crystal	case	functional	maximum F–Nb–F valence angle [degrees]
gaseous Nb(tBu)F4	name: (tert-butyl)tetrafluoroniobium	ωB97X-D3(BJ)	178